Calculated properties

## tetragonal SbCrN (space group P4/nmm)
rSCAN results
remark: doubtful: it includes the strain energy of another functional's geometry
ΔE_f: 0.60 eV/atom

## trigonal In₂AsSb (space group P3m1)
DFT-LDA results
ΔE_f: -0.12 eV/atom

## hexagonal WMoS₂Se₂ (space group P-6m2)
PBE+D3(BJ) results
ΔE_f: -0.80 eV/atom

## Nb2Si3C5 (space group P3m1)
DFT-LDA results
remark: doubtful: it includes the strain energy of another functional's geometry
ΔE_f: 0.01 eV/atom

## TaVO5 (space group Pmn21)
SCAN results
ΔE_f: -2.78 eV/atom

## trigonal Al₃Ga₃N₄As₂ (space group P3m1)
PET-MAD-S 1.6 (machine-learned potential) results
ΔE_f: -0.62 eV/atom

## hexagonal TaN (space group P6₃/mmc)
SCAN results
remark: doubtful: it includes the strain energy of another functional's geometry
ΔE_f: -1.03 eV/atom
observed: TaN (phase not stated): formation enthalpy = -59 kcal/mol (298 K)

## tetragonal Zr₂Ge₂SeO (space group P4mm)
MACE-MPA-0 (machine-learned potential) results
ΔE_f: -1.18 eV/atom

## orthorhombic Fe₄Ni (space group Fmmm)
DFT (PBEsol) results
ΔE_f: 0.02 eV/atom

## rhombohedral B₂AsSb (space group R3m)
PET-MAD-S 1.6 (machine-learned potential) results
ΔE_f: 0.16 eV/atom

## orthorhombic W₂MoO₉ (space group Cmmm)
DFT (PBE) results
ΔE_f: -2.05 eV/atom

## monoclinic Y₂Co₁₇C (space group C2/m)
DFT (PBE) results
ΔE_f: -0.07 eV/atom

## trigonal ZnHg₅Te₆ (space group P31m)
r2SCAN meta-GGA results
ΔE_f: -0.25 eV/atom

## IrPd2Au3 (space group C2/m)
PET-OMAD-S (machine-learned potential) results
ΔE_f: 0.11 eV/atom

## AsTaO4 (space group Cmmm)
DFT (PBE) results
ΔE_f: -1.92 eV/atom

## TaNb2Co3 (space group P4/mmm), spins ferromagnetic
DFT-LDA results
remark: doubtful: it includes the strain energy of another functional's geometry
ΔE_f: -0.05 eV/atom